Crystal	Space group	Case	Functional	Calculated E_gap [eV]
BiFeO₆RuSb	R3	-	DFT (PBEsol)	0.00
BrCl₃Mg₂	Cm	-	HSE06@PBE	6.17
Ti-Au compound TiAu₃	I4/mmm	(100) slab, thickness t = 8.5 Å	DFT (PBE)	0.00
Al₂AsP (112̄0)	P3m1	thickness t = 5.9 Å	hybrid DFT (HSE06)	1.76